We ran PET-OMat-S (machine-learned potential) on a neutral copper interstitial (Cu_i) in MgIn2Se4 [P-42m, no. 111] (28-atom cell, μi = μi(pure element)) and found that its defect formation energy is 0.09 eV.
When tungsten-site titanium (TiW) in D019 WCo3 [P63/mmc, no. 194] (1 out of 6) is calculated with DFT-r2SCAN, the substitution energy is -1.19 eV.
When the (101) face of Tb2O2Te [I4/mmm, no. 139] (3.7 Å thick layer) is calculated with DFT-PBEsol (remark: doubtful: the gap is so narrow that the bands may be crossed or inverted), the theoretical electronic band gap is 0.11 eV.
When Sn4CdHg3S8 [P-3m1, no. 164] is calculated with PET-OMat-S (machine-learned potential), the B0 is 16 GPa.
We ran OFR2 on BaSe2O5 [C2/c] (remark: doubtful: it includes the strain energy of another functional's geometry) and found that its ΔEf is -1.46 eV atom⁻¹.
When CsTlZn2Sb2 [P-3m1] is calculated with PBEsol+U, the CBM effective mass is 0.04 m_0.
We ran DFT-HSE06 on Ru5PtAg4Cu4 [P-1, no. 2] and found that its density of electronic states g(E) within roughly 0.4 eV on either side of the Fermi level is 0.599 states/eV per atom and its ΔH_mix relative to Pt3Ag2Cu2 (C2/m) and Ru3Ag2Cu2 (C2/m) is 9.407 meV per atom.
When silicon-site vanadium in wurtzite-stannite Cu2HgSiS4 (1 out of 4) is calculated with DFT-PBEsol, the net spin magnetic moment per cell is 1 μB and the maximum local spin moment is 0.844 μB.
When Cu5Sn [R32] is calculated with DFT (LDA), the density of electronic states g(E) within roughly 0.4 eV on either side of the Fermi level is 0.281 states/eV per atom.
When neutral antisite germanium on the titanium sublattice (GeTi) in TiNi6Ge [P4/mmm, no. 123] (32-atom cell, μi = μi(pure element)) is calculated with DFT (LDA) (remark: doubtful: it includes the strain energy of another functional's geometry), the defect formation energy is 1.16 eV.
We ran N12 on the (100) face of Cd3Zn2S3Te2 [I-4m2, no. 119] (6.3 Å thick layer) and found that its CBM depth below vacuum is 3.80 eV.
When Zr substituting for V in Nb2VRh [P42/mmc] (1 in 8) is calculated with r2SCAN+SOC, the density of electronic states g(E) within roughly 0.4 eV on either side of the Fermi level is 0.880 states/eV per atom.
We ran LDA+U on zinc-site phosphorus (PZn) in monoclinic ZnWO4 (1 out of 8) and found that its net spin magnetic moment per cell is 1 μB and its maximum local spin moment is 0.548 μB.
We ran DFT-r2SCAN on the (10-10) face of NiCuAl4 [P-3m1, no. 164] (9.8 Å thick layer) and found that its average nearest-neighbor distance is 2.432 Å, its geometric slab thickness excluding atomic radii is 8.998 Å and its minimum interatomic distance is 2.347 Å.
We ran DFT-PBEsol on the (100) surface of Cu2SiTe3 [Imm2] (6.3 Å film) and found that its density of electronic states g(E) within roughly 0.2 eV on either side of the Fermi level is 0.841 states/eV per atom.
When PtAg3HgCu3 [Pmmm, no. 47] is calculated with DFT-PBEsol, the polycrystalline transverse sound velocity is 1.882 km/s and the Debye temperature (elastic) is 256.2 K.